With r²SCAN, we obtain for WCo3Al2 in P4/mmm a calculated energy band gap of 0.00 eV. Calculations on tetragonal MgCs2H4 in I4/mmm ((100) plane strained biaxially by -2.4%) with HISS yield a calculated energy band gap of 4.49 eV.